Computed values

DFT-PBEsol predicts that TiVO$_4$ [I4$_1$md] (+2.25% biaxial strain in the (001) plane) has a strain perpendicular to the (001) plane of -1.567 %.
rev-vdW-DF2 gives Ge2Au2Te5 [P-3m1] a frequency of the lowest Γ-point optical mode (negative values denote imaginary frequencies) of -37.46 cm-1.
LAK predicts that ZrTaPtZn [P4mm] has an electronic DOS in a window of about ±0.2 eV centered on the Fermi energy of 0.804 states/eV per atom and an avg. Fermi velocity v$_F$ of 4.327 10⁵ m/s.
GFN1-xTB (tight binding) gives ordered In$_{0.5}$Ga$_{0.5}$N [P-4m2] (+5.4% shear strain between [110] and [001]) (remark: without LO-TO splitting) a highest-frequency Γ mode without LO–TO splitting of 441 cm-1.